Calculated properties

Calculations on K4SeSO6 (P3m1) with HISS yield a calculated band gap Eg of 6.4 eV.